DFT results

Formula  Case  Theory  Mean Bader net atomic charge on calcium [e]  Mean Bader net atomic charge on zirconium [e]  Mean Bader net atomic charge on oxygen [e]
polar o-ZrO2 with 3.12% of the cations replaced by Ca and 1.56% of the O sites left vacant as compensation  (111) film, -1% biaxial strain, one Zr31CaO63 SQS  r²SCAN+rVV10  1.58  2.68  -1.35